Computed values

formula & system & theory & remark & result \\
\hline
Ta at the coincidence interface of Mo(110) with Ta-terminated WC-type TaN(0001) & 1 solute per 1.05 nm², 15:14 surface unit cell match, twist angle 0.4°, TaN strain 1.4% and -0.7% & RPBE & not checked against measurements; an idealized interface, with no sites tried inside the TaN & impurity segregation energy from substitutional solution in bulk molybdenum, energetically most favourable site (negative if bound) 0.05 eV \\
Nb at the Σ5 (310)[001] symmetric tilt grain boundary in bcc Mo & substituting for Mo 2.1 Å from the boundary plane, one solute atom per 0.78 nm² & r2SCAN meta-GGA & this method missed its lab check & segregation energy ΔE$_{seg}$ from a bulk Mo substitutional site (negative if bound) 0.09 eV \\
Si at the coincidence interface of Mo(110) with O-terminated α-quartz SiO2(0001) & substituting on the most compressed Mo site, one solute atom per 1.19 nm², matched at 17:6 surface cells, rotated by 4.7°, SiO2 strained by -0.9% and -4.3% & r2SCAN meta-GGA & not checked against measurements; an idealized interface, with no sites tried inside the SiO2; the partner has distorted & segregation energy ΔE$_{seg}$ from a bulk Mo substitutional site (negative if bound) 0.09 eV \\
tantalum segregated at the Mo(001)∥TiN(001) coincidence interface & substitutional at the Mo site under greatest compression, 0.79 nm² per solute, 8:9 supercell matching, rotation 45°, in-plane strain in TiN of -0.7% and -0.7% & r2SCAN meta-GGA & not checked against measurements; an idealized interface, with no sites tried inside the TiN & segregation energy ΔE$_{seg}$ from a bulk Mo substitutional site (negative if bound) 0.43 eV \\
Al at the Mo(110)/bcc Ta(110) coincidence interface & interface of 9:8 surface cells, lattices rotated 19.5° relative to each other, Ta strain components 1.1% and 1.1%, one Mo atom per 0.63 nm² replaced by the solute at 1.3 Å from the interface & r2SCAN meta-GGA & not checked against measurements; an idealized interface, with no sites tried inside the Ta; an atom of the conductor has entered the other material & segregation energy ΔE$_{seg}$ from a bulk Mo substitutional site (negative if bound) 0.13 eV \\
S-segregated Mo(110)/Ru(0001) coincidence interface & A = 1.05 nm² per solute, coincidence lattice of 15:16 surface meshes, azimuthal rotation 24.7°, Ru strained by 3% and 0.9% & RPBE & not checked against measurements; an idealized interface, with no sites tried inside the Ru & impurity segregation energy from substitutional solution in bulk molybdenum, energetically most favourable site (negative if bound) -1.23 eV \\
P segregant at the coincidence interface between Mo(110) and β-Si$_{3}$N$_{4}$(0001) & solute on an Mo site, 1.0 Å from the interface, 1.05 nm²/solute, 15:2 matched surface cells, rotated 19.5°, Si$_{3}$N$_{4}$ strained by 3.6%/1.5% & r2SCAN meta-GGA & not checked against measurements; an idealized interface, with no sites tried inside the Si3N4 & segregation energy ΔE$_{seg}$ from a bulk Mo substitutional site (negative if bound) -0.43 eV \\
titanium segregated at the Mo(110)∥N-terminated wz-AlN(000-1) coincidence interface & 1 solute per 0.84 nm², 6:5 surface unit cell match, twist angle 19.5°, AlN strain 1.4% and -0.6% & r2SCAN meta-GGA & not checked against measurements; an idealized interface, with no sites tried inside the AlN & impurity segregation energy from substitutional solution in bulk molybdenum, energetically most favourable site (negative if bound) -0.62 eV \\
Cl-segregated Mo(110)/Ti(0001) coincidence interface & substituting on the most open Mo site, one solute atom per 1.05 nm², matched at 15:14 surface cells, rotated by 0.4°, Ti strained by 1.4% and -0.6% & r2SCAN meta-GGA & not checked against measurements; an idealized interface, with no sites tried inside the Ti; the partner has distorted; a lower, rearranged form isn't counted; the solute relaxes over 1 Å off that site & segregation energy ΔE$_{seg}$ from a bulk Mo substitutional site (negative if bound) -1.96 eV \\